Computed values

monolayer CdPSe3 stacked on monolayer Bi2Te3 / r2SCAN+rVV10 with HSE06 band edges / conduction band discontinuity ΔEc (positive if higher in CdPSe3): 1.13 eV